DFT results

* Cd1 F6 Si1 [R-3]: SG4 bulk modulus 20 GPa
* Cr1 Mn2 Mo6 W3 [Imm2]: MACE-MPA-0 (machine-learned potential) transverse speed of sound in a polycrystal 3.046 km/s, elastic Debye temperature 413.2 K
* Ge2 Nb2 Ta1 Zr1 [P4mm]: HSE density of states within about 0.4 eV of the Fermi level 0.300 states/eV per atom
* MgSc2GeO6 [P-3m1], -0.8% biaxial strain in the (0001) plane: M05-2X calculated band gap 4.18 eV